First-principles data

* C₄H₆ (C2/m): TASK electron effective mass 1.45 m_e